DFT results

r²SCAN predicts that Ta6Mo5Mn (Immm) has a net magnetic moment μ of 0.00 μB per atom.